At the r2SCAN+rVV10 level, iPrOH adsorbed on hydroxylated wurtzite ZnO(0001), with 5.6 bridging OH per nm² (coverage 0.92 per nm², intact) (remark: the slab has an unscreened polarization field; at best metastable, as a reacted form is lower in r2SCAN+rVV10; a bond of the surface opens) shows a shortest O-Zn bond length between adsorbate and surface of 2.02 Å, a shortest H···O hydrogen-bond distance in O-H···O, adsorbate as donor of 1.35 Å and a maximum adsorption-induced O–H bond length change of 0.139 Å.